First-principles data

Calculations on the reaction Nb-O + CH3OH → Nb-OCH3 + H-O of one molecule with one Nb-O bond in vitreous Nb₂O₅ (at a typical Nb–O–Nb linkage of 110°, breaking bond 2.05 Å, target Nb bonded to 7 O, leaving O to 2 Nb) with transition-state theory on r²SCAN+rVV10 (remark: not checked against measurements; a learned potential made the glass; other bonds change too; may be several orders of magnitude too high; the search is unsure in glasses with a metal; the attacked bond doesn't fully break; no tunnelling or back reaction) yield a log10 per-bond rate (s⁻¹, equilibrated with 1 bar of gas, 25 °C) of -9.6.
Calculations on Pca2₁ ZrO₂ with La on 12.5% and W on 6.25% of the cation sites (zero external stress, random alloy modelled by one Zr₂₆La₄W₂O₆₄ SQS) with DFT-LDA (remark: not checked against measurements) yield a lattice parameter a of 5.277 Å, a b lattice parameter of 5.090 Å and a unit-cell edge c of 5.107 Å.
With r²SCAN+rVV10 on r²SCAN geometries, we obtain for an extra Sn atom in amorphous InGaZnO4 (charge +4, mean over cells) (remark: not checked against measurements; a learned potential made the glass; a lower path may be missing) a migration barrier over 10 Å from the lowest-energy site of 3.23 eV.
With HSE06 ΔSCF on r²SCAN+rVV10 geometries, we obtain for a surface In atom (bonded to 5 O, and to N of the adsorbate; 1.3 Å below the adsorbate-free surface's top heavy atom) beside the adsorbed product of the step O-H* + SiH2(NEt2)2 → O-SiH2(NEt2)* + HNEt2 on bixbyite-phase In₂O₃(111) after hydroxylation, with 3.4 OH/nm² in bridging positions (surface coverage 0.56 nm⁻²) (remark: its lab check passed, but had no case like this; the product may have lower forms) a ΔE_B(In 3d5/2) relative to the substrate line of 0.21 eV.
With r²SCAN, we obtain for silicon substituted on a Ti site at the CSL interface between C54-type TiSi₂(001) and N-terminated TiN(111) (substituting on the most compressed Ti site, one antisite atom per 1.38 nm², matched at 7:19 surface cells, rotated by 4.2°, TiN strained by -3.1% and -3.6%, with a the shortest axis and c the longest) (remark: not checked against measurements; an idealized interface, with no sites tried inside the TiN) a solute binding energy relative to a substitutional site in bulk TiSi₂, negative if bound of -1.76 eV.
With RPBE, we obtain for hcp Ru, (202̄1)[12̄10] symmetric tilt GB (loading along the GB normal at 0 K, no Poisson relaxation, 44-site bicrystal cell, narrowest dimension 2.7 Å, GB separation 13 Å, cutoff 450 eV, strain from clean bicrystal length L_0, σ > 0 in tension) a stress along the loading direction at 0% strain of -0.1 GPa, a stress along the loading direction at 3% strain of 13.4 GPa, a stress along the loading direction at 6% strain of 23.4 GPa, a stress along the loading direction at 9% strain of 30.3 GPa, a stress along the loading direction at 12% strain of 33.4 GPa and a stress along the loading direction at 12.75% strain of 32.1 GPa.
With r²SCAN + Landauer transport, we obtain for Sn on the Al site at the Σ3 (111)[11̄0] symmetric tilt grain boundary of CsCl-type NiAl (with 1.76 solute atoms per square nanometre) (remark: this method missed its lab check on pure metals' clean boundaries; may not be converged) an added area-specific resistance vs. the undoped boundary of 0.004 fΩ m², a specific resistance of 0.703 fΩ m², a mean electron reflectivity of 43.2 % and a Landauer G/A of 0.6139 ×10¹⁵ S/m².
With r²SCAN+rVV10, we obtain for a free-standing (011) film of 8 cation layers cut from polar orthorhombic (Pca21) ZrO2 (polar axis c, at -3% biaxial strain, bare) (remark: not checked against measurements; it may have no barrier to the lower form; only metastable) an avg. bond length (cation layer no. 1 from the +P surface) of 2.039 Å, an avg. bond length (cation layer no. 2 from the +P surface) of 2.112 Å, an avg. bond length (cation layer no. 3 from the +P surface) of 2.107 Å, an avg. bond length (cation layer no. 4 from the +P surface) of 2.123 Å, an avg. bond length (cation layer no. 5 from the +P surface) of 2.120 Å and an avg. bond length (cation layer no. 6 from the +P surface) of 2.124 Å.
Calculations on the band of the antisymmetric Si-O stretch of OH bonded to Si (mixed with the bend of OH bonded to Si; Si-O stretch of OH bonded to Si; one mode per cell) on amorphous SiO2 with 4.1 OH per nm² (1.5 nm² cell) with HSE06-D3(BJ) (remark: not checked against measurements; one small patch, and a learned potential made the glass) yield an absolute IR intensity A per cell (E-field perpendicular to the surface) of 0.8 km/mol.
Calculations on the aqueous oxidation of the Si-H bond of Si(OH)3-H by H2O2 with F⁻ (3 further explicit waters, etchant at 1 mol/L, its parts already together, multistep oxidation) with ωB97M-V/SMD//B3LYP-D4 (remark: this method missed its lab check; probably too high, as this functional overestimates saddles with a long O-O bond) yield a gas-phase electronic component of the free-energy barrier at 25 °C of -11.0 kJ mol⁻¹, a continuum solvation contribution to ΔG‡ at 25 °C of 64.1 kJ mol⁻¹, a ZPE correction to the activation free energy at 25 °C of -0.1 kJ mol⁻¹, a thermal enthalpy part of the Gibbs energy barrier at 25 °C of -1.2 kJ mol⁻¹ and a −TΔS‡ at 25 °C of 51.3 kJ mol⁻¹.
Calculations on a defect pair of substitutional hafnium on the aluminum site and substitutional boron on the aluminum site (HfAl–BAl) in AlN (q = -1) with r²SCAN (remark: such values missed their lab check, which had only other elements; the ground state's spin is unsure) yield an initial-state Al 2p core-level binding energy shift relative to the pristine crystal for an atom 2.3 Å from the defect center of -0.61 eV, an initial-state Al 2p core-level binding energy shift relative to the pristine crystal for an atom 2.7 Å from the defect center of -0.26 eV, an initial-state Al 2p core-level binding energy shift relative to the pristine crystal for an atom 2.9 Å from the defect center of -0.30 eV, an initial-state ΔE_B(Al 2p), defective minus perfect crystal, for a single atom 3.4 Å from the defect centre (lower signed value of 2 site types there) of -0.40 eV, an initial-state chemical shift of the aluminum 2p binding energy, referenced to the perfect lattice, for the atom with the higher value of 2 distinct kinds lying 3.4 Å from the centre of the defect of -0.28 eV and an initial-state Al 2p core-level binding energy shift relative to the pristine crystal for an atom 4.4 Å from the defect center of -0.96 eV.
Calculations on Oᵢ migration in Nb₂N (P3̄1m, no. 162) (in the (001) plane, along the fastest direction, H₂O and H₂ at 1 bar each, hypothetical dilute solid solution with no compound phases) with r²SCAN+rVV10 + harmonic transition-state theory on rescaled r²SCAN geometries and vibrations (remark: not checked against measurements; beyond the dilute limit, so only a formal value) yield a log₁₀ of the permeability Φ (atoms m⁻¹ s⁻¹) at 100 °C of 3.4, a log₁₀ of the permeability Φ (atoms m⁻¹ s⁻¹) at 400 °C of 10.9 and a log₁₀ of the permeability Φ (atoms m⁻¹ s⁻¹) at 800 °C of 14.5.